## GaBN2 (P-4m2)
TPSS results
remark: doubtful: the cell and its end members may not have kept one structure
ΔH_mix relative to BN (F-43m) and GaN (F-43m): 338.6 meV/atom